DFT results

Calculations on CaSiN2 (Pca21) with r2SCAN+rVV10 yield an E_f of -1.49 eV per atom.
With DFT (PBE), we obtain for LaRh₃Al₂ (P6/mmm) an E_f of -0.89 eV per atom.
With r2SCAN+rVV10, we obtain for LiZnPS₄ (I4̄) an E_f of -0.77 eV per atom.
Calculations on Ga₂BAs₃O₁₂ (C2) with hybrid DFT (HSE06) yield an E_f of -1.63 eV per atom.
With r2SCAN+rVV10, we obtain for MnSn2F6 (Fmm2) an E_f of -2.55 eV per atom.
With DFT (r2SCAN), we obtain for Th₃In₂ (P4/mbm) an E_f of -0.29 eV per atom.
Calculations on SrPbAlNbO₆ (F4̄3m) with DFT-LDA yield an E_f of -2.94 eV per atom.
Calculations on BiFeS (P2₁/c) (ISPIN = 1) with DFT (r2SCAN) yield an E_f of -0.09 eV per atom.